Computed values

* Bi<sub>4</sub>GeTe<sub>4</sub> in P-3m1, No. 164: rev-vdW-DF2 mass per unit volume 7.90 g/cc, formation energy ΔE<sub>cp</sub> relative to the most competing phases 30 meV atom⁻¹, total DOS at the Fermi energy 0.02 per eV per atom
* SrLa<sub>3</sub>MgCoO<sub>8</sub> in Cm, No. 8: r2SCAN+U mass per unit volume 6.36 g/cc
* Cs2SiAs2 in Ibam: r2SCAN+rVV10 mass per unit volume 4.22 g/cc, formation energy ΔE<sub>cp</sub> relative to the most competing phases -95 meV atom⁻¹, cohesive energy 3.12 eV atom⁻¹
* InGa3(BO3)4 in R-3: r2SCAN+rVV10 mass per unit volume 5.18 g/cc, formation energy ΔE<sub>cp</sub> relative to the most competing phases 3 meV atom⁻¹, cohesive energy 5.94 eV atom⁻¹
* LaPaO<sub>4</sub> in R-3m, No. 166: DFT (r2SCAN) mass per unit volume 8.48 g/cc, formation energy ΔE<sub>cp</sub> relative to the most competing phases -139 meV atom⁻¹, cohesive energy 7.60 eV atom⁻¹
* Nb2Ge in Pnma: DFT (PBEsol) mass per unit volume 8.54 g/cc, formation energy ΔE<sub>cp</sub> relative to the most competing phases -4 meV atom⁻¹, total DOS at the Fermi energy 0.41 per eV per atom
* AgPaO<sub>3</sub> in Pnma, No. 62: DFT (r2SCAN) mass per unit volume 8.74 g/cc, formation energy ΔE<sub>cp</sub> relative to the most competing phases 21 meV atom⁻¹, cohesive energy 6.27 eV atom⁻¹
* Sc<sub>2</sub>Te<sub>2</sub>Se in R-3m, No. 166: r2SCAN+rVV10 mass per unit volume 5.13 g/cc, formation energy ΔE<sub>cp</sub> relative to the most competing phases 72 meV atom⁻¹, cohesive energy 4.78 eV atom⁻¹
* Cd<sub>2</sub>Zn<sub>3</sub>Se<sub>3</sub>S<sub>2</sub> in Cmc2<sub>1</sub>, No. 36: DFT (r2SCAN) mass per unit volume 5.06 g/cc, formation energy ΔE<sub>cp</sub> relative to the most competing phases 31 meV atom⁻¹, cohesive energy 2.84 eV atom⁻¹
* Pb<sub>7</sub>BiTe<sub>8</sub> in Fm-3m, No. 225: DFT (r2SCAN) mass per unit volume 8.01 g/cc, formation energy ΔE<sub>cp</sub> relative to the most competing phases 45 meV atom⁻¹, cohesive energy 2.94 eV atom⁻¹, total DOS at the Fermi energy 0.35 per eV per atom
* Si<sub>3</sub>N<sub>4</sub> in C2/m, No. 12: DFT (r2SCAN) mass per unit volume 2.75 g/cc, formation energy ΔE<sub>cp</sub> relative to the most competing phases 113 meV atom⁻¹, cohesive energy 5.91 eV atom⁻¹; vs observed: Si3N4 (P63/m): density = 3.2 g/cm³ (ceramic, hot-pressed, >95% Si3N4); Si3N4 (hexagonal): cohesive energy = 5.93 eV per atom (atomization energy from thermochemical data at 298 K)
* ScTaW₂C₄ in No. 58: DFT (r2SCAN) mass per unit volume 12.28 g/cc, formation energy ΔE<sub>cp</sub> relative to the most competing phases 34 meV atom⁻¹, cohesive energy 7.77 eV atom⁻¹, total DOS at the Fermi energy 0.10 per eV per atom
* Pr12Ni6Tl in Im-3: DFT (r2SCAN) mass per unit volume 7.22 g/cc, formation energy ΔE<sub>cp</sub> relative to the most competing phases -11 meV atom⁻¹, total DOS at the Fermi energy 0.86 per eV per atom
* BiCdZnO<sub>2</sub>(PO<sub>4</sub>) in Pnma, No. 62: DFT (r2SCAN) mass per unit volume 6.49 g/cc, cohesive energy 4.38 eV atom⁻¹
* LaNiGe in I4<sub>1</sub>md, No. 109: DFT (r2SCAN) mass per unit volume 7.08 g/cc, formation energy ΔE<sub>cp</sub> relative to the most competing phases -28 meV atom⁻¹, cohesive energy 4.92 eV atom⁻¹, total DOS at the Fermi energy 0.75 per eV per atom
* Ba<sub>3</sub>NiO<sub>4</sub> in Cmcm, No. 63: DFT (r2SCAN) mass per unit volume 5.99 g/cc, formation energy ΔE<sub>cp</sub> relative to the most competing phases 54 meV atom⁻¹, cohesive energy 5.12 eV atom⁻¹
* ZnNb<sub>7</sub>S<sub>16</sub> in P2/c, No. 13: r2SCAN+rVV10 mass per unit volume 4.29 g/cc, cohesive energy 5.16 eV atom⁻¹
* cristobalite-type PON in I2<sub>1</sub>2<sub>1</sub>2<sub>1</sub>, No. 24: DFT (r2SCAN) mass per unit volume 2.73 g/cc, formation energy ΔE<sub>cp</sub> relative to the most competing phases -57 meV atom⁻¹, cohesive energy 4.94 eV atom⁻¹
* Na<sub>2</sub>Mo<sub>3</sub>Se<sub>4</sub> in P-1, No. 2: DFT (r2SCAN) mass per unit volume 5.73 g/cc, formation energy ΔE<sub>cp</sub> relative to the most competing phases -4 meV atom⁻¹, cohesive energy 4.10 eV atom⁻¹
* Er<sub>2</sub>SiO<sub>5</sub> in C2/c, No. 15: DFT (r2SCAN) mass per unit volume 7.54 g/cc, formation energy ΔE<sub>cp</sub> relative to the most competing phases 51 meV atom⁻¹; vs observed: density = 6.8 g/cm³
* Sc<sub>2</sub>Zr<sub>5</sub>GeSe<sub>14</sub> in P1, No. 1: DFT (r2SCAN) mass per unit volume 5.02 g/cc, formation energy ΔE<sub>cp</sub> relative to the most competing phases 35 meV atom⁻¹, cohesive energy 4.95 eV atom⁻¹
* Ba<sub>3</sub>GaSe<sub>5</sub> in P-1, No. 2: r2SCAN+rVV10 mass per unit volume 5.28 g/cc, formation energy ΔE<sub>cp</sub> relative to the most competing phases 35 meV atom⁻¹, cohesive energy 4.39 eV atom⁻¹
* CsInBi in P4/nmm, No. 129: r2SCAN+rVV10 mass per unit volume 6.04 g/cc, formation energy ΔE<sub>cp</sub> relative to the most competing phases 23 meV atom⁻¹, cohesive energy 2.42 eV atom⁻¹, total DOS at the Fermi energy 0.34 per eV per atom
* Sr<sub>5</sub>Ga<sub>6</sub>O<sub>14</sub> in Cmc2<sub>1</sub>, No. 36: DFT (r2SCAN) mass per unit volume 4.86 g/cc, formation energy ΔE<sub>cp</sub> relative to the most competing phases 7 meV atom⁻¹, cohesive energy 5.19 eV atom⁻¹